DFT results

| formula | case | method | remark | distance from the attacked B to the leaving C [Å] | distance from the attacked B to the molecule's O [Å] | distance from the molecule's O to the transferred H [Å] | distance from the leaving C to the transferred H [Å] |
|---|---|---|---|---|---|---|---|
| amorphous SiBCN with 8 at.% H (Si28B24N54C8H10 model) | reaction B-C + CH3OH → B-OCH3 + H-C of one molecule with one B-C bond, after reaction, 1.6 Å bond chosen as representative, attacked site BN_2C_1, leaving C bound to 4 B at 108°, 118° and 119° to the reacting bond | r2SCAN+rVV10 | the glass is a bond-switching model | 2.59 | 1.39 | 2.12 | 1.07 |